First-principles data

1. reaction Si3H8* + F* → SiH3SiH2SiH2* + HF* on Si-terminated MnP-type RhSi(011) (axes b < a < c) precovered with 10.1 F per nm², 1.58 nm² cell: rev-vdW-DF2 (remark: this method missed its lab check on clean surfaces' barriers; the layer has a lower arrangement that the search missed; the surface itself rearranges; the layer rearranges into a lower form than its reference; may include a further rebuilding of the surface; only an estimate, as no saddle converged; it binds differently on the clean surface; the clean surface's value is doubtful) ΔE_a,app (covered − clean), with gas-phase reference states 1.78 eV